Simulation summary

At the transition-state theory on HSE06-D3(BJ)//r2SCAN+rVV10 with a ωB97M-V cluster correction level, the etch step (*O)2SiF2 + HF(g) + HF(g) → (*O)SiF3 + *OH + HF(g) (HF breaking the Si-O back bond, with a second HF as the proton's relay; once the site has reacted with 1 HF) on α-cristobalite SiO2(101) with 4.9 NH2 per nm² (1.63 nm² cell) (remark: r2SCAN+rVV10 missed its lab check on barriers; a higher saddle may lie on the way; the surface is metastable, as it has a lower form) shows a log10 of the rate constant of crossing the barrier in s⁻¹ (from the adsorbed state, 25 °C) of -12.3, a log10 of the rate constant of crossing the barrier in s⁻¹ (from the adsorbed state, 250 °C) of -1.9 and a log10 of the rate constant of crossing the barrier in s⁻¹ (from the adsorbed state, 600 °C) of 3.7.

At the transition-state theory on r2SCAN+rVV10 level, the reaction Cl* + H* → HCl(g) (recombinative desorption) at facing atoms of two dimer rows (Ge-Cl and Sn-H) on otherwise H-saturated Ge(001)(2×1) (2.56 nm² cell) (remark: this method missed its lab check on barriers; the products lie above the transition state) shows a log10 of the rate constant of crossing the barrier in s⁻¹ (300 °C) of -3.5, a log10 of the rate constant of crossing the barrier in s⁻¹ (400 °C) of -0.9 and a log10 of the rate constant of crossing the barrier in s⁻¹ (500 °C) of 0.9.

At the transition-state theory on HSE06-D3(BJ)//r2SCAN+rVV10 level, the reaction O-BCl2* + H2O → O-BCl(OH)* + HCl (co-reactant's ligand exchange; following O-H* + BCl3 → O-BCl2* + HCl; the grafted B is bonded to one O of the surface) on α-Al₂O₃(0001) hydroxylated to 15.3 bridging OH/nm² (1.37 nm² cell) (remark: r2SCAN+rVV10 missed its lab check on barriers; a lower path may exist) shows a log10 of the rate constant of crossing the barrier in s⁻¹ (from the adsorbed state, 300 °C) of 7.5 and a log10 of the rate constant of crossing the barrier in s⁻¹ (from the adsorbed state, 400 °C) of 8.1.

According to transition-state theory on rev-vdW-DF2//r2SCAN+rVV10, the reaction CH3* + H* → CH4(g) (recombinative desorption) at two bonded surface atoms (Ga-CH3 and Bi-H) on otherwise clean GaAs(110) (1.35 nm² cell) (remark: r2SCAN+rVV10 missed its lab check on barriers) has a log10 of the rate constant of crossing the barrier in s⁻¹ (400 °C) of 6.8, a log10 of the rate constant of crossing the barrier in s⁻¹ (550 °C) of 7.9 and a log10 of the rate constant of crossing the barrier in s⁻¹ (700 °C) of 8.6.

According to transition-state theory on rev-vdW-DF2//r2SCAN+rVV10, the reaction O-Hf(NEtMe)3* + H2O → O-Hf(NEtMe)2(OH)* + HNEtMe (co-reactant's ligand exchange; following O-H* + Hf(NEtMe)4 → O-Hf(NEtMe)3* + HNEtMe; the grafted Hf is bonded to two O of the surface) on amorphous InGaZnO₄ surface bearing 6.9 OH groups per nm² (1.16 nm² cell) (remark: r2SCAN+rVV10 missed its lab check on barriers; one patch of a glass that a learned potential made; the reference surface relaxed to a lower form) has a log10 of the rate constant of crossing the barrier in s⁻¹ (from the adsorbed state, 400 °C) of 8.8.

At the transition-state theory on RPBE//r2SCAN+rVV10 level, the reaction O-H* + NbF5 → O-NbF4* + HF (first ligand exchange) on monoclinic HfO₂(1̄11) bearing 2.3 terminal OH and 2.3 bridging OH per nm² (hydroxylated) (1.31 nm² cell) (remark: r2SCAN+rVV10 missed its lab check on barriers; other bonds change too) shows a log10 of the rate constant of crossing the barrier in s⁻¹ (from the adsorbed state, 100 °C) of 2.8, a log10 of the rate constant of crossing the barrier in s⁻¹ (from the adsorbed state, 200 °C) of 4.9, a log10 of the rate constant of crossing the barrier in s⁻¹ (from the adsorbed state, 300 °C) of 6.3 and a log10 of the rate constant of crossing the barrier in s⁻¹ (from the adsorbed state, 400 °C) of 7.2.

According to transition-state theory on HSE06-D3(BJ)//r2SCAN+rVV10, the reaction OH* + H* → H2O(g) (recombinative desorption) at two neighbouring top atoms (In-OH and In-H) on H/InN(0001), with the reaction site excluded from the H coverage (H on three top atoms in four, 1.30 nm² cell) (remark: r2SCAN+rVV10 missed its lab check on barriers; the products lie above the transition state; the surface rearranged as it relaxed) has a log10 of the rate constant of crossing the barrier in s⁻¹ (400 °C) of 4.3, a log10 of the rate constant of crossing the barrier in s⁻¹ (550 °C) of 6.0 and a log10 of the rate constant of crossing the barrier in s⁻¹ (700 °C) of 7.2.

According to transition-state theory on HSE06-D3(BJ)//r2SCAN+rVV10, the reaction Ge-H* + Ti(NMe2)4 → Ge-Ti(NMe2)3* + HNMe2 (ligand exchange on a hydrogen-ended surface) on Ge(100)-(2×1)-H with singly H-terminated dimer atoms (1.28 nm² cell) (remark: not checked against measurements; a lower path may exist) has a log10 of the rate constant of crossing the barrier in s⁻¹ (from the adsorbed state, 100 °C) of 8.5, a log10 of the rate constant of crossing the barrier in s⁻¹ (from the adsorbed state, 200 °C) of 9.4, a log10 of the rate constant of crossing the barrier in s⁻¹ (from the adsorbed state, 300 °C) of 10.0 and a log10 of the rate constant of crossing the barrier in s⁻¹ (from the adsorbed state, 400 °C) of 10.4.

At the transition-state theory on r2SCAN+rVV10 level, the etch step (*N)3Si(NH2) + HF(g) + NH3(g) → (*N)2SiF(NH2) + *NH + NH3(g) (HF breaking the Si-N back bond, with NH3 as the proton's relay) on amorphous Si₃N₄ with NH₂ and NH surface densities of 4.3 and 4.3 nm⁻² (at the Si that starts bonded to N at 1.72, N at 1.75, N at 1.77 and N at 1.77 Å, whose 1.77 Å bond breaks, 1.16 nm² cell) (remark: this method missed its lab check on barriers; a higher saddle may lie on the way; its edge-sharing tetrahedra may be unusually reactive; one patch of a glass that a learned potential made; one site of one small amorphous model; the barrier may be largely the molecule's release from another site; the surface is metastable, as it has a lower form) shows a log10 of the rate constant of crossing the barrier in s⁻¹ (from the adsorbed state, 25 °C) of -24.6, a log10 of the rate constant of crossing the barrier in s⁻¹ (from the adsorbed state, 250 °C) of -8.5 and a log10 of the rate constant of crossing the barrier in s⁻¹ (from the adsorbed state, 600 °C) of 0.1.

At the transition-state theory on HSE06-D3(BJ)//r2SCAN+rVV10 level, the reaction O-H* + O-InMe2* → (O)2InMe* + CH4 (later ligand exchange; following O-H* + InMe3 → O-InMe2* + CH4; the grafted In is bonded to one O and one OH of the surface) on Si(100)-2×1 saturated with coadsorbed OH and H (one pair per dimer, all OH on one side of the row) (1.18 nm² cell) (remark: r2SCAN+rVV10 missed its lab check on barriers) shows a log10 of the rate constant of crossing the barrier in s⁻¹ (100 °C) of -1.6, a log10 of the rate constant of crossing the barrier in s⁻¹ (200 °C) of 1.3, a log10 of the rate constant of crossing the barrier in s⁻¹ (300 °C) of 3.3 and a log10 of the rate constant of crossing the barrier in s⁻¹ (400 °C) of 4.7.

According to transition-state theory on HSE06-D3(BJ)//r2SCAN+rVV10, the reaction SbH* → Sb* + H* (decomposition of an adsorbed fragment; the group's H moves to a surface Ge atom that is two bonds from its site) bridging the two atoms of one dimer (Ge and Ge) on otherwise clean Si(001)-2×1, with its top layer of Ge (2.36 nm² cell) (remark: r2SCAN+rVV10 missed its lab check on barriers; a spin crossing wasn't calculated; the path was followed in a higher electronic state) has a log10 of the rate constant of crossing the barrier in s⁻¹ (400 °C) of 6.8, a log10 of the rate constant of crossing the barrier in s⁻¹ (600 °C) of 8.2, a log10 of the rate constant of crossing the barrier in s⁻¹ (800 °C) of 9.1 and a log10 of the rate constant of crossing the barrier in s⁻¹ (1000 °C) of 9.7.

According to transition-state theory on HSE06-D3(BJ)//r2SCAN+rVV10, the reaction O-InMe(dmp)* + H2O → O-In(OH)(dmp)* + CH4 (co-reactant's ligand exchange; following O-H* + InMe2(dmp) → O-InMe(dmp)* + CH4; the grafted In is bonded to two OH of the surface; dmp = 3-dimethylaminopropyl) on rutile SnO₂(110), hydroxylated with 4.7 terminal OH/nm² and 4.7 bridging OH/nm² (1.29 nm² cell) (remark: r2SCAN+rVV10 missed its lab check on barriers; a higher saddle may lie on the way; a lower path may exist; sensitive to the slab's thickness) has a log10 of the rate constant of crossing the barrier in s⁻¹ (from the adsorbed state, 300 °C) of -0.8 and a log10 of the rate constant of crossing the barrier in s⁻¹ (from the adsorbed state, 400 °C) of 1.2.

At the transition-state theory on RPBE//r2SCAN+rVV10 level, the reaction Et* → CH2=CH2* + H* (ligand's decomposition on a metal; following C2H6 → Et* + H) on bare Ta(110) (1.23 nm² cell) shows a log10 of the rate constant of crossing the barrier in s⁻¹ (100 °C) of 10.3, a log10 of the rate constant of crossing the barrier in s⁻¹ (200 °C) of 10.9, a log10 of the rate constant of crossing the barrier in s⁻¹ (300 °C) of 11.3 and a log10 of the rate constant of crossing the barrier in s⁻¹ (400 °C) of 11.6.

At the transition-state theory on rev-vdW-DF2//r2SCAN+rVV10 level, the ligand transfer F* + Hacac → acac* + HF, which hands acac to a top Al atom (originally bonded to 3 N and 3 F) on AlN(0001), with three F for every four top Al atoms (1.33 nm² cell) (remark: r2SCAN+rVV10 missed its lab check on barriers; a bond has opened before the start, over an unknown barrier; the barrier may be largely the molecule's release from another site; the polar slab has an unscreened field; the products lie above the transition state) shows a log10 of the rate constant of crossing the barrier in s⁻¹ (from the adsorbed state, 150 °C) of 6.7, a log10 of the rate constant of crossing the barrier in s⁻¹ (from the adsorbed state, 250 °C) of 7.9 and a log10 of the rate constant of crossing the barrier in s⁻¹ (from the adsorbed state, 350 °C) of 8.7.